## SbTe2 (space group #164), neutral Sb-on-Te antisite defect (Sb_Te), simulation box of 27 atoms
r2SCAN+D3(BJ) results
density of states within about 0.4 eV of the Fermi energy: 0.509 states/eV per atom

## Li2IrOsO6 (space group R-3), neutral Ir-on-Os antisite, 40-atom cell
PBE results
density of states within about 0.4 eV of the Fermi energy: 0.485 states/eV per atom

## Ta8B3C (space group #89)
TPSS results
density of states within about 0.4 eV of the Fermi energy: 0.445 states/eV per atom

## ordered Hf0.5Ti0.5Ge0.5Si1.5 (space group #5), neutral B interstitial (B_i), simulation box of 36 atoms
PBE results
density of states within about 0.4 eV of the Fermi energy: 0.296 states/eV per atom

## Bi2Pd (space group I4/mmm)
r2SCAN+D3(BJ) results
density of states within about 0.4 eV of the Fermi energy: 0.384 states/eV per atom

## Ti9WGe6 (space group #38), neutral Ti monovacancy (V_Ti) (site 1 of 4), simulation box of 32 atoms
PBE results
density of states within about 0.4 eV of the Fermi energy: 0.773 states/eV per atom

## W (space group Im-3m), V substituting for W, 1 in 32
revPBE results
density of states within about 0.4 eV of the Fermi energy: 0.440 states/eV per atom

## TaPtS3Se, two-dimensional structure
r2SCAN results
density of states within about 0.4 eV of the Fermi energy: 0.458 states/eV per atom

## Ta3WMo2 (space group Amm2)
PBE results
density of states within about 0.4 eV of the Fermi energy: 0.696 states/eV per atom

## ordered W0.5Mo0.5Te2 (space group #11), neutral Te monovacancy (V_Te) (site 4 of 4), simulation box of 24 atoms
r2SCAN+D3(BJ) results
density of states within about 0.4 eV of the Fermi energy: 0.313 states/eV per atom

## FeB-type TiSi
LAK results
density of states within about 0.4 eV of the Fermi energy: 0.327 states/eV per atom

## Si2GeC (space group #115)
r2SCAN results
density of states within about 0.4 eV of the Fermi energy: 0.160 states/eV per atom

## HfZr2Ti3N6 (space group Cm)
rev-vdW-DF2 results
density of states within about 0.4 eV of the Fermi energy: 0.391 states/eV per atom

## MoReSe4, two-dimensional structure
r2SCAN results
density of states within about 0.4 eV of the Fermi energy: 0.355 states/eV per atom

## FeMn (space group #221)
LAK results
density of states within about 0.4 eV of the Fermi energy: 0.995 states/eV per atom
spin polarisation near the Fermi level: -71.61 %
largest single-site spin moment (m_max): 3.672 μB

## Zr2TiN3 (space group #164), F-on-N substitution (F_N) (next to 3 Ti and 3 Zr), 8.33% F doping
MS2 results
density of states within about 0.4 eV of the Fermi energy: 0.392 states/eV per atom

## ordered Zr0.5Ti0.5Si (space group #26)
r2SCAN results
density of states within about 0.4 eV of the Fermi energy: 0.346 states/eV per atom

## ordered In0.5Ga0.5As0.5Sb0.5 (space group #160), Sn-on-As substitution (Sn_As), 1-in-7 replacement
LDA results
density of states within about 0.4 eV of the Fermi energy: 0.144 states/eV per atom

## Rh3Si2 (space group #164), at a (0001) biaxial strain of -1%
PBEsol results
density of states within about 0.4 eV of the Fermi energy: 0.230 states/eV per atom

## MoAlB MAB phase (space group #63), Cl-on-B substitution (Cl_B), 1-in-10 replacement
r2SCAN+D3(BJ) results
density of states within about 0.4 eV of the Fermi energy: 0.245 states/eV per atom

## Ga2NAs (space group #156), O-on-N substitution (O_N) (site 2 of 3), 16.7% O doping
PBE+D3 results
density of states within about 0.4 eV of the Fermi energy: 0.142 states/eV per atom

## 4H(b)-TaSe2
r2SCAN results
density of states within about 0.4 eV of the Fermi energy: 0.512 states/eV per atom

## YNi2B2C (space group #139), Au-on-Ni substitution (Au_Ni), 25% Au doping
PBE results
density of states within about 0.4 eV of the Fermi energy: 0.466 states/eV per atom

## HfTiNb2N4 (space group Pmm2), neutral N vacancy (next to 2 Hf, 2 Nb and 2 Ti), 32-atom cell
PBEsol results
density of states within about 0.4 eV of the Fermi energy: 0.410 states/eV per atom